DFT results

Compound  Case  Method  Remark  Result
H-covered Si(001)-2×1  band of the Ge-H stretch of GeH2 bonded to two Si (the higher in wavenumber of 2 such; one mode per cell) at the reacting site before the step H* + H* → H2(g) (with one atom from each of two neighbouring top atoms that aren't dimerised (SiH-H and GeH-H); each site atom also has an outer H), 2.4 nm² cell  r2SCAN+rVV10  -  mean length of the stretching bonds 1.530 Å; Cartesian force constant between the bond's two atoms (along the bond) 15.6 eV/Å²
β-Si3N4(0001) with 6.0 NH2 and 6.0 NH per nm²  band of the N-H stretch of hydrogen-bonded NH bonded to two Si (mixed with the N-H stretch of weakly hydrogen-bonded NH bonded to two Si; one mode per cell) at the reacting site after the step Mo(CO)6 → Mo(CO)5* + CO, 1.5 nm² cell  DFT-PBEsol  the product may have lower forms  mean length of the stretching bonds 1.033 Å
amorphous SiO2 with 4.1 OH per nm²  band of the O-H stretch of hydrogen-bonded OH bonded to Si (the 3rd highest in wavenumber of 3 such; one mode per cell) at the reacting site after the step O-H* + SiMe3(NMe2) → O-SiMe2(NMe2)* + CH4, 1.5 nm² cell  rev-vdW-DF2  one small patch, and a learned potential made the glass; the product may have lower forms  mean length of the stretching bonds 1.057 Å
hydroxylated α-Al2O3(0001) with a bridging OH density of 15.3 nm⁻²  band of the O-H stretch of hydrogen-bonded OH bonded to two Al (the 3rd highest in wavenumber of 4 such; one mode per cell) at the reacting site before the step O-H* + O-MoF5* → (O)2MoF4* + HF (earlier: MoF6 binds at O-H and loses F as HF), 1.4 nm² surface cell  rev-vdW-DF2  -  mean length of the stretching bonds 0.979 Å
dimerized Ge(100)-(2×1) slab with one Ge–OH and one Ge–H bond per dimer (all Ge–OH on the same side of the row)  band of the Hf-O stretch of O bonded to Ge and Hf (mixed with the Ge-O stretch of O bonded to Ge and Hf; one mode per cell) at the reacting site after the step O-H* + HfCl4 → O-HfCl3* + HCl, 1.3 nm² surface cell  r2SCAN+rVV10  the product may have lower forms  mean length of the stretching bonds 1.905 Å; Cartesian force constant between the bond's two atoms (along the bond) 22.6 eV/Å²; share of the named motion in the band 54 %